At the r2SCAN meta-GGA level, KLiO (Cmce) shows a signed distance to the hull of all other phases (positive above) of 8 meV per atom.

According to r2SCAN+rVV10, ThPbF6 (P2_1/m, No. 11) has a signed distance to the hull of all other phases (positive above) of 17 meV per atom.

At the r2SCAN meta-GGA level, Sc2ThCaSi2 (P4/nmm, No. 129) shows a signed distance to the hull of all other phases (positive above) of 43 meV per atom and a N(EF) of 0.53 per eV per atom.

At the r2SCAN meta-GGA level, Al2Se3O9 (P6_3/m, No. 176) shows a signed distance to the hull of all other phases (positive above) of -12 meV per atom.

According to r2SCAN meta-GGA, Al4LaBa (P6/mmm, No. 191) has a signed distance to the hull of all other phases (positive above) of 29 meV per atom and a N(EF) of 0.38 per eV per atom.

At the r2SCAN meta-GGA level, Co4W2K3As6 (I4/mmm, No. 139) shows a signed distance to the hull of all other phases (positive above) of 20 meV per atom and a N(EF) of 0.25 per eV per atom.

At the r2SCAN meta-GGA level, TiCuAl4 (P4/nmm) shows a signed distance to the hull of all other phases (positive above) of 2 meV per atom and a N(EF) of 0.21 per eV per atom.

At the r2SCAN meta-GGA level, Ir3BaB2 (P6/mmm, No. 191) shows a signed distance to the hull of all other phases (positive above) of 68 meV per atom and a N(EF) of 0.18 per eV per atom.

At the r2SCAN meta-GGA level, Ac4Ra3O9 (R3, No. 146) shows a signed distance to the hull of all other phases (positive above) of 43 meV per atom.

At the r2SCAN meta-GGA level, BeSiN2 (Pna2_1, No. 33) shows a signed distance to the hull of all other phases (positive above) of 26 meV per atom.

According to r2SCAN meta-GGA, Tm2Ge2O7 (C2/m, No. 12) has a signed distance to the hull of all other phases (positive above) of 32 meV per atom.

At the r2SCAN+rVV10 level, KCl3 (Pnnm, No. 58) shows a signed distance to the hull of all other phases (positive above) of 19 meV per atom.

According to r2SCAN meta-GGA, ScOF (Fdd2) has a signed distance to the hull of all other phases (positive above) of 18 meV per atom.

According to r2SCAN meta-GGA, KYF4 (P4/mmm) has a signed distance to the hull of all other phases (positive above) of 23 meV per atom.

At the r2SCAN meta-GGA level, Mo3Ta5TiLa (P4/nmm, No. 129) shows a signed distance to the hull of all other phases (positive above) of 58 meV per atom and a N(EF) of 0.97 per eV per atom.

According to r2SCAN meta-GGA, AlBeZnF7 (P2_1/m, No. 11) has a signed distance to the hull of all other phases (positive above) of 38 meV per atom.